Simulation summary

## W (Im-3m), ordered alloy with Sc on 1 of 16 W sites, neutral W15Sc cell of symmetry Pm-3m, in tension along [100], other stresses relaxed
r2SCAN results
ε$_{trans}$ along [010] at ε$_{axial}$ = +1%: -0.3 %
ε$_{trans}$ along [010] at ε$_{axial}$ = +2.5%: -0.7 %
ε$_{trans}$ along [010] at ε$_{axial}$ = +5%: -1.3 %
ε$_{trans}$ along [010] at ε$_{axial}$ = +7.5%: -2.0 %
ε$_{trans}$ along [010] at ε$_{axial}$ = +10%: -2.7 %
ε$_{trans}$ along [010] at ε$_{axial}$ = +12.5%: -3.4 %

## WS2 (P63/mmc), 2H polytype, in tension along [2-1-10], other stresses relaxed
r2SCAN+rVV10 results
remark: the structure may change to another form before the highest stress
ε$_{trans}$ along [0001] at ε$_{axial}$ = +20%: -5.4 %
ε$_{trans}$ along [0001] at ε$_{axial}$ = +22.5%: -5.9 %
ε$_{trans}$ along [0001] at ε$_{axial}$ = +25%: -6.2 %